Simulation summary

Q: What does vdW-DF-cx give for barium stannate (BaSnO₃) [Imma]?
A: The energy of formation is -2.5 eV/atom.